Calculated properties

Zr3Fe2Cu [#123] by r²SCAN+rVV10 → calculated band gap 0.00 eV
Ta2Se [P4/nmm] by r²SCAN+rVV10+SOC → density of states within about 0.4 eV of the Fermi level 0.524 states/eV per atom
C15 NbCr2 [Fd-3m], Al substituting for Nb, 1 in 8 by HISS → density of states within about 0.4 eV of the Fermi level 0.455 states/eV per atom
Mo3Ge4Si2 [C2/m], In substituting for Ge (next to 3 Ge, 5 Mo and 2 Si), 1 in 12 by PET-OMAD-S (machine-learned potential) → substitution energy 1.20 eV
WCo2Ni [I-4m2] by EAM (force field) (remark: without LO-TO splitting) → highest zone-center phonon 290 cm⁻¹
CsCu4S3 [P4/mmm], neutral Cs vacancy, 32-atom cell by HLE17 → density of states within about 0.4 eV of the Fermi level 0.596 states/eV per atom
K2Cu3Ge5O14 [#2] by r²SCANh → calculated widest gap near the Fermi level 2.841 eV, calculated gap between filled and empty levels 2.841 eV, largest spin moment on one atom 0.734 μB
MgHg4Te5 [#8], Al_Hg (site 3 of 4), 1 in 12 by HSE06 hybrid DFT (remark: doubtful: it includes the strain energy of another functional's geometry) → substitution energy 0.04 eV
PdCuAsO [P4/nmm], (100) surface, 5.8 Å film by DFT-LDA → calculated band gap 0.00 eV
Al5As3Sb2 [#44], (010)-oriented surface, 10.4 Å film by PET-MAD-S 1.6 (machine-learned potential) → surface energy 0.67 J/m²
CuTa2O6 [Imm2] by r2SCAN meta-GGA → largest spin moment on one atom 0.665 μB
Ti3Fe8Al [R3m], neutral Fe vacancy (site 2 of 4), 36-atom cell by r2SCAN meta-GGA (remark: doubtful) → spin polarisation near the Fermi level -5.11 %, net spin moment of the cell 36.35 μB, largest spin moment on one atom 2.265 μB
RuNiAl12 [#38], neutral H_i, 28-atom cell by r2SCAN meta-GGA → density of states within about 0.4 eV of the Fermi level 0.365 states/eV per atom
Co4PtAl5 [P4/mmm], neutral Co vacancy (site 2 of 2), 40-atom cell by SOGGA → density of states within about 0.4 eV of the Fermi level 0.441 states/eV per atom
CN [#58], Se_N, 1 in 32 by optB88-vdW (remark: doubtful: it includes the strain energy of another functional's geometry) → substitution energy 9.02 eV
Rh2Pt [#139], (100)-oriented surface, 5.4 Å film by DFT (PBEsol) → calculated band gap 0.00 eV